DFT results

When CrFeAl4 (space group P4/mmm) is calculated with r²SCAN, the formation energy per atom is -0.2 eV per atom.
We ran r²SCAN on β-TeO3 and found that its formation energy per atom is -0.9 eV per atom. Experiment gives it a formation enthalpy of -348 kJ/mol (298 K).
When Bi3NaS5 (space group C2/m, No. 12) is calculated with r2SCAN+rVV10, the formation energy per atom is -0.6 eV per atom.
We ran r2SCAN+rVV10 on PHF4 (space group Cmcm, No. 63) and found that its formation energy per atom is -2.3 eV per atom.
We ran r2SCAN+U on BeCrP2O7 (space group P21) and found that its formation energy per atom is -2.5 eV per atom.
We ran revTPSS on Tc3Mo2V3 (space group Pmmm, No. 47) and found that its formation energy per atom is -0.3 eV per atom.
We ran r²SCAN on Be51Pt12HfLu3Li5 (space group Pmm2, No. 25) and found that its formation energy per atom is -0.5 eV per atom.
When Au18Mg16La6Ba7Te13 (space group P4/mmm, No. 123) is calculated with GGA-PBEsol, the formation energy per atom is -1.0 eV per atom.
We ran r²SCAN on ScNb3N3 (space group Pm-3m) and found that its formation energy per atom is -1.4 eV per atom.
When BiMgSbTeO8 (space group C2) is calculated with r²SCAN, the formation energy per atom is -1.6 eV per atom.
We ran r²SCAN on Ge2ON2 (space group Amm2, No. 38) and found that its formation energy per atom is -0.6 eV per atom.
We ran HSE on Zn5SeS4 (space group I-4m2) and found that its formation energy per atom is -0.9 eV per atom.
When NbC8 (space group P6/mmm) is calculated with DFT-LDA, the formation energy per atom is 0.3 eV per atom.
When ScSbTe (space group P4/nmm, No. 129) is calculated with r²SCAN, the formation energy per atom is -1.0 eV per atom.
When ScAgBa2O4 (space group P4/mmm, No. 123) is calculated with r2SCAN+rVV10, the formation energy per atom is -2.8 eV per atom.
We ran r2SCAN+rVV10 on InCl2F (space group Immm, No. 71) and found that its formation energy per atom is -1.9 eV per atom.